Computed values

With r²SCAN, we obtain for an O atom (bonded to 1 In, 1 Ga and 1 Zn; 2.83 Å from the defect) at an O vacancy holding one H (charge -1; as H on metal; the missing O was bonded to 2 Ga and 1 Zn; nearest metals Ga at 1.5 Å, Ga at 1.5 Å, Zn at 2.0 Å, Zn at 3.8 Å and In at 3.8 Å) in glassy InGaZnO4 (remark: not checked against measurements; a learned potential made the glass; metals trap two of the electrons, and in HSE06 such forms are almost never as stable as charge +1; without the cell's charged background, about 0.2 eV higher per unit of positive charge; with the core hole its sign may differ) an initial-state O 1s core-level shift (CLS) from the mean O binding energy in the defect-free film of -0.30 eV and a defect-induced initial-state shift in the O 1s binding energy of the same atom of -0.02 eV.
With HSE, we obtain for amorphous gallium zinc oxide (5:1 Ga:Zn) with one O replaced by F (at an O site originally bonded to Ga at 1.83 Å, Ga at 1.86 Å, Ga at 1.93 Å) (remark: a learned potential made the glass; not checked against measurements; one site in one model) a Fermi level, counted upwards from the conduction band minimum, at which the ion takes two electrons and parts into a neutral O vacancy and a distant ion (charge +1) of -0.08 eV.